r2SCAN on HSE06 geometries run on diamond cubic Si (Fd-3m), S on Si's site next to interstitial F, charge 0, spin 1/2, about Cs symmetry, nucleus: F with 1 Si at 1.62 Å, part of the defect, 3.24 Å from the atom with the most spin (remark: probably depends on the cell's size; sensitive to the k-mesh; rough, as it's sensitive to the k-mesh; in a test radical the isotropic part was over 25% off the all-electron value) finished: a_iso(¹⁹F) = 38.3 MHz, anisotropic ¹⁹F hyperfine constant b (A∥ = a + 2b) = 2.41 MHz
r2SCAN+rVV10 on r2SCAN geometries run on Mg_i in amorphous HfO2, charge state +2, EF at midgap, averaged over the lowest-energy site of each cell (remark: not checked against measurements; a learned potential made the glass; the glass settled further in some cells) finished: heat of solution relative to bulk Mg = -2.97 eV, solution energy relative to a free magnesium atom = -4.78 eV
RPBE on r2SCAN geometries run on Re_i in amorphous Ni55W45, relaxed from the largest voids, site-averaged (remark: not checked against measurements; a learned potential made the glass) finished: heat of solution relative to bulk Re = 0.28 eV
r2SCAN meta-GGA run on non-crystalline In–Ga–Zn oxide with [In]:[Ga]:[Zn] = 5:1:6, Zn atom (bonded to 5 O; to 4 O without the defect; 2.68 Å from the defect) at interstitial H (charge -1; as a hydroxyl; nearest metals In at 2.7 Å, Zn at 2.7 Å, Ga at 2.8 Å, Zn at 2.8 Å and Zn at 3.3 Å) (remark: not checked against measurements; a learned potential made the glass; it may ionize in a larger cell; metals trap two of the electrons, and in HSE06 such forms are almost never as stable as charge +1; without the cell's charged background, about 0.2 eV higher per unit of positive charge; with the core hole its sign may differ) finished: initial-state contribution to the Zn 1s binding energy shift from the average over Zn atoms in the defect-free film = -0.38 eV, change in the atom's initial-state Zn 1s binding energy on introducing the defect = -0.37 eV
HSE06 on r2SCAN geometries run on indium zinc oxide (amorphous, 1 In per 1 Zn), O atom (bonded to 3 In and 1 Zn at 1.98 to 2.24 Å), non-defective cell, melt-quench realization 6 (remark: such values missed their lab check; a learned potential made the glass) finished: ¹⁷O quadrupole coupling C_Q (eQV_zz/h) = 2.51 MHz
HSE06-D3(BJ)//r2SCAN+rVV10 run on Ge(001)-2x1:Cl, reaction SiH2(g) + Cl* → SiH2Cl* (insertion in a surface bond) at a surface Sn atom next to Ge, A = 2.56 nm² per surface cell (remark: not checked against measurements; a lower path may exist) finished: surface reaction barrier from the adsorbed reactant, E_act = 0.17 eV, reverse activation energy = 1.64 eV
r2SCAN meta-GGA run on interfacial N dangling bond backed by three Ga, with F added, in Si3N4 on the polar faces of GaN, 1.1 Å deep in GaN, interface 2, N-face (000-1) GaN/Si3N4 (remark: one site in one model; the site was built around H, so may be tight; a lower structure may be missing; the passivant doesn't stay bonded at the defect; the defect moves or rebonds away from this site; not checked against measurements) finished: binding energy of F relative to a free F atom (positive if bound), charge state -1 before and after binding = 2.39 eV, binding energy with respect to free atomic fluorine for a mid-gap Fermi level in GaN (positive means favourable) = 2.39 eV, binding energy relative to an isolated F atom with the Fermi level at the conduction band minimum of GaN (positive = bound) = 3.29 eV
optB86b-vdW on r2SCAN geometries run on Mo3Si (Pm-3n), interstitial Sn (remark: not checked against measurements; it pushes an atom of Si off its site) finished: heat of solution of Sn from bulk tin = 7.25 eV
r2SCAN meta-GGA run on gallium zinc oxide (amorphous, 1 Ga per 5 Zn), Zn atom (bonded to 4 O; 3.60 Å from the defect) at interstitial H (charge +1; as a hydroxyl; nearest metals Zn at 2.4 Å, Zn at 2.6 Å, Zn at 3.1 Å, Ga at 3.1 Å and Zn at 3.1 Å) (remark: such values missed their lab check; a learned potential made the glass) finished: zinc-67 quadrupolar coupling C_Q = 15.8 MHz, EFG asymmetry parameter η = 0.82
HSE06 hybrid DFT run on Ga vacancy-H complex in the near-interface region of Al2SiO5 on (0001) GaN, 3.5 Å deep in GaN, interface 1, Ga-face (0001) GaN/Al2SiO5 (remark: one site in one model; the defect moves or rebonds away from this site; includes a wider rearrangement of the stack; this method missed its lab check) finished: Fermi level position above the GaN VBM where the stable charge state changes between +2 and -1 = 1.65 eV
r2SCAN+rVV10 run on clean InAs(001)-β2(2×4), reaction CBr4(g) → CBr3* + Br* (dissociative adsorption; CBr3 goes to the As atom and Br to the In atom) at a threefold atom at the trench's edge and the dimer atom that it bears (bare In and bare As), 2.96 nm² cell finished: zero-point correction to E_ads before reaction = 0.00 eV, zero-point vibrational energy (ZPVE) correction to the reaction energy of the product relative to the separated reactants = 0.02 eV
rev-vdW-DF2 run on cyclopentadienylrhodium (RhCp) adlayer on Rh(100), in-plane cell area 1.16 nm² (remark: at best metastable in rev-vdW-DF2) finished: work function of the adsorbate-covered surface at 5.2 per nm² = 3.92 eV, average QTAIM (Bader) charge per adsorbate at 5.2 nm⁻² = -0.03 e